| Formula | Space group | Case | Functional | Remark | Defect formation enthalpy ΔH_f [eV] |
|---|---|---|---|---|---|
| cubic K3Bi | Fm-3m | neutral Cu interstitial, 32-atom cell, K-rich | GGA-PBEsol | doubtful | 1.67 |
| YNi₄In | F-43m | neutral In vacancy defect, relative to the pure elements, supercell of 24 atoms | r²SCAN | - | 1.46 |
| TaWIr₆ | P-6m2 | neutral Ir vacancy defect (site 1 of 2), relative to the pure elements, supercell of 24 atoms | r2SCAN+SOC | doubtful: it includes the strain energy of another functional's geometry | 2.79 |
| Ga₃Al₄P₃Sb₄ | Cm | neutral Sb vacancy defect (site 1 of 4), relative to the pure elements, supercell of 42 atoms | PET-MAD-S 1.6 (machine-learned potential) | - | 3.14 |
| Sr₄Ga₃Ge | Pmm2 | neutral O in an interstitial position, relative to the pure elements, supercell of 32 atoms | r²SCAN | - | -4.56 |
| Hf₂TiC₃ | P-3m1 | neutral Hf-on-Ti antisite defect, relative to the pure elements, supercell of 48 atoms | HSE | doubtful: it includes the strain energy of another functional's geometry | -0.17 |
| NiZn₆ | Cmcm | neutral Zn vacancy defect (next to 2 Ni and 9 Zn), Ni-rich environment, 28 atoms per supercell | r2SCAN+rVV10 | - | 0.87 |
| Ca₂ZnO₃ | Immm | neutral O vacancy defect (site 1 of 2), relative to the pure elements, supercell of 30 atoms | r²SCAN | - | 5.92 |
| Au₈CuIn₂ | Immm | neutral Au-on-In antisite defect, relative to the pure elements, supercell of 33 atoms | r²SCAN | - | 0.58 |
| Sr3Pt7Zn2 | C2/m | neutral Zn interstitial, 48-atom cell, from the pure elements | GGA-PBEsol | - | 2.41 |
| Ti₄Co₇Ge₆ | Im-3m | neutral Ti-on-Co antisite defect (4-fold site), relative to the pure elements, supercell of 34 atoms | GGA-PBEsol | - | 1.41 |
| Ag₄BiSb | F-43m | neutral Ag-on-Sb antisite defect, relative to the pure elements, supercell of 48 atoms | HSE | doubtful: it includes the strain energy of another functional's geometry | -0.47 |